| Formula | System | Method | Remark | Result |
|---|---|---|---|---|
| amorphous In-Ga-Zn-O (In:Ga:Zn = 1:3:2) | O atom (of a hydroxyl; neighbours Ga at 1.91 Å (which has 4 O), Ga at 1.94 Å (5 O); H at 0.997 Å; 1.0 Å from the defect) at interstitial H (charge +1; as a hydroxyl; nearest metals Ga at 2.4 Å, Ga at 2.5 Å, Ga at 2.5 Å, Zn at 2.6 Å and In at 3.1 Å) | r2SCAN ΔSCF | a learned potential made the glass; without the cell's charged background, about 0.2 eV higher per unit of positive charge | O 1s core-level shift (CLS) from the mean O binding energy in the pristine film 1.96 eV |
| interstitial H near the monoclinic HfO$_{2}$(001)/amorphous SiO$_{2}$ interface | 0.2 Å from interface 2 in a-SiO$_{2}$, bonded to 1 O for q = +2 and to 1 Hf + 1 Si for q = -1 | TASK | one site in one model; shallow levels aren't counted | preferred charge state with E$_{F}$ at the top of the valence band of monoclinic HfO$_{2}$ 1 e; lowest-energy charge state with E$_{F}$ at the CBM of monoclinic HfO$_{2}$ -1 e |
| clean Cu(100) | C atom (bonded to O and 2 C, and to Cu of the surface; one of 2 alike) of intact adsorbed acetylacetone (enol), adsorbate coverage of 0.99 per nm² | RPBE ΔSCF on r2SCAN+rVV10 geometries | not checked against measurements | core-level C 1s binding-energy shift (relative to C bonded to O and 2 C in gaseous Hacac, C-O 1.25 Å, C-C 1.43 to 1.50 Å, after adding the adsorbate-free surface's work function) -3.22 eV |
| antipolar orthorhombic (Pbca) Hf0.25Zr0.75O2 with Al on 12.5% of the cation sites and compensating vacancies on 3.12% of the O sites | stress-free, one quasi-random Zr21Hf7Al4O62 cell | r2SCAN+rVV10 | not checked against measurements | shortest pseudocubic lattice parameter 5.004 Å; intermediate pseudocubic lattice parameter 5.048 Å; max(a$_{pc}$, b$_{pc}$, c$_{pc}$) 5.171 Å |
| amorphous In-Ga-Zn-O (In:Ga:Zn = 5:1:3) | 12 O atoms (those within 4 Å of the defect) at an O vacancy (charge +2; the missing O was bonded to 2 In and 2 Zn; nearest metals Zn at 1.8 Å, Zn at 2.0 Å, In at 2.4 Å, In at 2.4 Å and Ga at 3.1 Å) | r²SCAN | not checked against measurements; a learned potential made the glass; includes a lasting rearrangement of the glass; without the cell's charged background, about 0.2 eV higher per unit of positive charge | mean initial-state chemical shift in O 1s binding energy with respect to the same sites in the defect-free host -0.03 eV |
| gas-phase H₂S activation by PtCl₂(CO) through oxidative addition to yield PtH(SH)Cl₂(CO) | - | ωB97M-V//ωB97X-D3(BJ) | this method missed its lab check on transition metals' reaction enthalpies; a species has a lower, rearranged form | ΔH of reaction at 298 K -21.5 kJ/mol; Δ$_{r}$G(100 °C, 1 bar) 33.5 kJ/mol; Δ$_{r}$G(200 °C, 1 bar) 48.0 kJ/mol; Δ$_{r}$G(300 °C, 1 bar) 62.3 kJ/mol; Δ$_{r}$G(400 °C, 1 bar) 76.3 kJ/mol |
| β-silicon carbide | vanadium at the Si position, μ$_{tot}$(q = +1) = 0 μB, μ$_{tot}$(q = 0) = 1 μB | r²SCAN | - | ΔQ in the one-dimensional configuration coordinate diagram (+1/0) 0.55 amu^½ Å; largest shift in atomic position between the relaxed +1 and 0 charge states 0.05 Å |
| the reaction Zn(C2H5)2* → Zn(C2H5)* + C2H5* on Ru(0001) precovered with 4.9 C2H5 per nm² | 1.02 nm² cell | RPBE//rev-vdW-DF2 | the layer has a lower arrangement that the search missed; the search may have missed a lower arrangement of the layer; no saddle, as the path falls straight to the products | apparent activation energy along the proposed path, relative to the reactant in the gas phase 1.12 eV |
| hydroxylated α-cristobalite SiO$_{2}$(101) (4.9 OH/nm², as single silanols) with 0.6 HF/nm² added | recoil ejection of SiF from the surface, recoil: 27.94 eV to whole SiF, direction: outward normal, Si-O bonds to surface: 3, depth of group's Si below highest atom: 3.13 Å, cell: 1.63 nm², temperature: 0 K, one trajectory | r2SCAN molecular dynamics | - | maximum substrate atom displacement at the moment of SiF escape 2.74 Å |
| bare monoclinic HfO2(001) | O atom (in HO2; bonded to H and O, and to Hf of the surface; donating an H bond to O) of reacted H2O2 (split into HO2 (on Hf) and H (on O)), coverage 0.95 per nm² | r2SCAN+rVV10 | the surface is metastable, as it has a lower form; other products may be lower | O–H bond length 1.02 Å; O–O bond length 1.49 Å; adsorbate–surface O–Hf bond length 2.23 Å; H···O hydrogen-bond length (as donor) 1.63 Å; height h above the top non-H atom of the adsorbate-free slab 0.8 Å |
| In$_{2}$O$_{3}$ in the amorphous phase | O atom (neighbours In at 2.11 Å (which has 5 O), In at 2.14 Å (5 O), In at 2.33 Å (6 O), In at 2.39 Å (6 O); 2.53 Å from the defect) at an O vacancy (charge +2; the missing O was bonded to 3 In; nearest metals In at 2.3 Å, In at 2.3 Å, In at 2.6 Å, In at 3.0 Å and In at 3.5 Å) | r2SCAN with half a core hole | such values missed their lab check; a learned potential made the glass; includes a lasting rearrangement of the glass | ΔE$_{onset}$ (O K-edge XAS, relative to the same atom without the defect) -0.58 eV; shift in the center of gravity of the O K-edge absorption relative to the same atom without the defect 0.05 eV |
| hydroxylated (010) face of beta-Ga$_{2}$O$_{3}$ bearing 5.8 terminal and 5.8 bridging OH groups per square nanometer | C atom (in C9H21O3Ti; bonded to H, O and 2 C; C-O 1.44 Å, C-C 1.51 to 1.52 Å; one of 2 alike) of the adsorbed product of the step O-H* + Ti(OiPr)4 → O-Ti(OiPr)3* + iPrOH, adsorbate coverage of 0.73 per nm² | r2SCAN ΔSCF on r2SCAN+rVV10 geometries | not checked against measurements; the product may have lower forms | core-level C 1s binding-energy shift (relative to C bonded to H, O and 2 C in gaseous Ti(OiPr)4) -0.55 eV; initial-state part of the C 1s shift (relative to C bonded to H, O and 2 C in gaseous Ti(OiPr)4) 0.43 eV; final-state (screening) part of the C 1s shift (relative to C bonded to H, O and 2 C in gaseous Ti(OiPr)4) -0.98 eV |
| OH-terminated amorphous Ta$_{2}$O$_{5}$ (4.7 OH nm⁻²) | etch step *Ta + *OH + HI(g) → *Ta-I + H2O(g) (HI turning OH into H2O), site Ta initially bonded to O at 1.86, 1.90, 1.93, 1.97, 2.16 and 2.17 Å, 1.27 nm² cell | r2SCAN+rVV10 | not checked against measurements; a higher saddle may lie on the way; one patch of a glass that a learned potential made; the saddle covers only a later part of the step; the surface is metastable, as it has a lower form | energy barrier measured from the path's initial state 0.43 eV; E$_{TS}$ (relative to separated reactants) -0.43 eV |
| amorphous InGaZnO4 with 6.9 OH per nm² | reaction O-H* + Sn(OMe)4 → O-Sn(OMe)3* + MeOH (first ligand exchange), 1.16 nm² cell | transition-state theory on HSE06-D3(BJ)//r2SCAN+rVV10 | r2SCAN+rVV10 missed its lab check on barriers; one patch of a glass that a learned potential made; the products lie above the transition state | log10(k/s⁻¹) from the adsorbed state at 100 °C 5.0; log10(k/s⁻¹) from the adsorbed state at 200 °C 6.3; log10(k/s⁻¹) from the adsorbed state at 300 °C 7.1; log10(k/s⁻¹) from the adsorbed state at 400 °C 7.7 |
| inward migration of nitrogen at the Ni/Si-terminated (010) surface of NiSi | a, b, c labelled so that b < a < c, most weakly bound adatom of the N layer at 5.2 atoms per square nanometre (3 per cell), all other adatoms left adsorbed, from the lowest-energy site no deeper than 2.15 Å to the lowest-energy site between 2.15 and 4.3 Å deep | BEEF-vdW on rescaled rev-vdW-DF2 geometries | not checked against measurements; not the effective barrier, as the route passes a lower minimum that would trap the atom | energy of the saddle point relative to the starting site, without zero-point energy 1.37 eV |
| polar orthorhombic (Pca21) HfO2 with Gd on 6.25% of the cation sites and compensating vacancies on 1.56% of the O sites | (001) film at +2% biaxial strain, one quasi-random Hf30Gd2O63 cell, lowest unconstrained path found for polarization reversal in 32 formula units | r2SCAN+rVV10 | 4f levels left out | volume per cation at the transition state 34.61 Å3; calculated band-gap energy (at the transition state) 3.96 eV |